Computed values

formula & system & method & CBM depth below vacuum [eV] \\
\hline
ZnSe & (11-20) film, about 8 Å thick & hybrid DFT (HSE06) & 3.42 \\